Computed values

Calculations on Ti3Co2Au3 (space group P-62m) with DFT (PBEsol) (remark: without LO-TO splitting) yield a top optical phonon of 246 cm-1.

Calculations on the CoVO4(0 0 1) surface (space group #12) (5.9 Å thick) with HISS yield a largest spin moment on one atom of 1.873 μB.

With r2SCAN meta-GGA, we obtain for a V_Rb^0 center in Rb2CuF5 (space group #123) (simulation box of 32 atoms) (remark: doubtful) a net spin moment of the cell of 0.006 μB and a largest spin moment on one atom of 1.006 μB.

With GW (G0W0@r2SCAN), we obtain for Rb substituting for Ba (site 2 of 2) in BaTiO3 (space group C2221) (1 in 6) a theoretical gap between filled and empty levels of 1.879 eV.

With r2SCAN+D3(BJ), we obtain for a nanosheet of In2SSe2 (space group #12) (2-layer slab) a theoretical smallest direct gap of 1.855 eV.

With r2SCAN meta-GGA, we obtain for MnFePt4Ga2 (space group #123) a lattice constant a of 3.962 Å and a lattice constant c of 7.358 Å.

With DFT (PBEsol), we obtain for a Pd_Ni center in Ni2SiO4 spinel (site fraction 1/8) a largest spin moment on one atom of 1.579 μB.

Calculations on Hf4AlC3 (space group #194) with r2SCAN meta-GGA yield a density of states within about 0.4 eV of the Fermi level of 0.197 states/eV per atom.

With AM05, we obtain for bismuth substituting for aluminum (site 4 of 7) in MoAl4 (space group Cm) (1 in 24) (remark: doubtful: it includes the strain energy of another functional's geometry) a substitution energy of 1.20 eV.

With DFT (PBEsol), we obtain for a Pb_Pd center in Pd3In (space group #221) (site fraction 1/24) a substitution energy of -0.22 eV.

Calculations on a Rh_V^0 center in Mg2VRh5B2 (space group #127) (simulation box of 40 atoms) with r2SCAN meta-GGA yield a density of states within about 0.4 eV of the Fermi level of 0.373 states/eV per atom, a spin polarisation near the Fermi level of 10.55 % and a largest spin moment on one atom of 0.653 μB.

Calculations on ordered ZrNbTa2Si1.5Ge0.5 (space group #107) with r2SCAN meta-GGA yield a volume of 17.5 Å³/atom.